DFT results

Task: estimate the phonons alone in r2SCAN, at 300 K result for Zr2O [Pnnm, orthorhombic].
Answer: r2SCAN electron mean free path at 300 K 6.6 nm

Q: What does phonons alone in r2SCAN, at 300 K give for CaZn2Al2Ge2 [P-3m1, trigonal]?
A: The r2SCAN electron mean free path at 300 K is 18.9 nm.